* a-SiO₂ terminated by OH at an areal density of 4.1 nm⁻², band of the O-H stretch of OH bonded to Si (one mode per cell) at the reacting site after the step O-H* + O-HfI3* → (O)2HfI2* + HI (earlier: HfI4 binds at O-H and loses I as HI), 1.5 nm² per periodic cell: rev-vdW-DF2 (remark: not checked against measurements; one small patch, and a learned potential made the glass; the product may have lower forms) integrated IR absorption intensity per cell, polarised along the surface normal 13 km/mol
* Ru(0001) with no preadsorbed species, band of the in-plane vibration of H bonded to three Ru (the lower in wavenumber of 2 such; one mode per cell) at the reacting site after the step C5H5* → C5H4* + H* (earlier: Cp is adsorbed alone), 1.0 nm² per periodic cell: DFT-PBEsol (remark: not checked against measurements; the product may have lower forms) integrated IR absorption intensity per cell, polarised along the surface normal 0.1 km/mol
* Si(111) with a full monolayer of OH groups in on-top sites, band of the O-H stretch of weakly hydrogen-bonded OH bonded to Si (one mode per cell) at the reacting site after the step O-H* + MoO2Cl2 → O-MoO2Cl* + HCl, 1.2 nm² per periodic cell: DFT-PBEsol (remark: not checked against measurements; an idealized termination; the product may have lower forms; rough, from few k-points) in-plane infrared intensity Ix + Iy per cell 420 km/mol
* Al(111) with no preadsorbed species, band of the skeletal bend at CH bonded to two C (mixed with the bend of CH bonded to two C; the higher in wavenumber of 2 such; one mode per cell) at the reacting site after the step RuCp2 → Ru(C5H5)* + C5H5*, 1.1 nm² per periodic cell: DFT-PBEsol (remark: not checked against measurements; the product may have lower forms) integrated IR absorption intensity per cell, polarised along the surface normal 2.0 km/mol
* AlN(0001) surface with 75% of the surface Al sites terminated by NH₂ and 25% by NH₃, band of the wag of NH2 bonded to Al (mixed with the torsion of NH2 bonded to Al; the 3rd highest in wavenumber of 4 such; 3 modes per cell), 1.0 nm² per periodic cell: r²SCAN+rVV10 (remark: not checked against measurements; the slab has an unscreened polarization field) integrated IR absorption intensity per cell, polarised along the surface normal 1.6 km/mol
* β-Si3N4(0001) with 6.0 NH2 and 6.0 NH per nm², band of the N-H stretch of hydrogen-bonded NH2 bonded to Hf and Si (the lower in wavenumber of 2 such; one mode per cell) at the reacting site before the step N-H* + N-Hf(NH2)3* → (N)2Hf(NH2)2* + NH3 (earlier: HfCl4 binds at N-H and loses Cl as HCl, then NH3 replaces the grafted group's Cl with NH2, releasing HCl (three times)), 1.5 nm² cell: rev-vdW-DF2 (remark: not checked against measurements) integrated IR absorption intensity per cell, polarised along the surface normal 20 km/mol
* Si₀.₅Ge₀.₅(100) with OH on the Si atom and H on the Ge atom of every dimer, alternating sides along the row, band of the Ge-H stretch of GeH bonded to Ge and two Si (one mode per cell) at the reacting site after the step O-H* + Hf(NMe2)4 → O-Hf(NMe2)3* + HNMe2, 1.2 nm² per periodic cell: DFT-PBEsol (remark: not checked against measurements; one random arrangement of the alloy; the product may have lower forms) integrated IR absorption intensity per cell, polarised along the surface normal 28 km/mol
* (0001)-oriented α-Al₂O₃ with a hydroxylated surface (15.3 bridging OH sites/nm²), band of the O-H stretch of weakly hydrogen-bonded OH bonded to two Al (one mode per cell) at the reacting site after the step O-H* + SiPh(OMe)3 → O-SiPh(OMe)2* + MeOH, 1.4 nm² per periodic cell: r²SCAN+rVV10 (remark: not checked against measurements; the product may have lower forms) integrated IR absorption intensity per cell, polarised along the surface normal 110 km/mol